Si-decorated (001) Σ5 twist GB in BCC W, 1.0 solute atoms per nm² / r²SCAN (remark: this method missed its lab check) / impurity segregation energy at its preferred segregation site, relative to its preferred site in bulk tungsten (negative if bound): -1.63 eV